First-principles data

r2SCAN+rVV10 predicts that the band of the O-H stretch of OH bonded to Al (2 modes per cell) on AlN(0001), with OH on three in four of the top Al atoms and H2O on the rest (1.0 nm² cell) (remark: the slab has an unscreened polarization field; noisy force constants) has a harmonic wavenumber (intensity-weighted mean) of 3784 cm-1, an anharmonic wavenumber (Morse estimate) of 3596 cm-1 and a harmonic wavenumber with D in place of H of 2754 cm-1.
DFT (r2SCAN) predicts that a free-standing (111) slab, 1.24 nm thick, of NiSi2 [Fm-3m] (12-atomic-layer slab, Si-terminated on both sides, unrelaxed spacing of 0.78 Å to the subsurface Ni layer) (remark: this method missed its lab check on elements' work functions) has a work function of 4.64 eV.
r2SCAN+rVV10 gives one K atom on free-standing monolayer h-BN with a six-atom hole (one ring) whose 6 rim atoms each carry one H (remark: this method missed its lab check) a binding energy (at its deepest site, against the free atom, positive if bound) of 0.23 eV, an energy relative to the free atom (at the transition state for passing through) of 1.40 eV, an energy relative to bulk K (at its deepest site) of 0.69 eV, an energy relative to bulk K (at the transition state for passing through) of 2.33 eV, an energy relative to an adatom on the pristine sheet (at its deepest site) of -0.03 eV and an energy relative to an adatom on the pristine sheet (at the transition state for passing through) of 1.60 eV.
rev-vdW-DF2 predicts that N2H4 adsorbed on Ru(0001) precovered with 1.3 (EtCp) per nm² (1.59 nm² cell) (remark: this method missed its lab check on clean surfaces) has an adsorption energy (negative if bound) of -1.46 eV.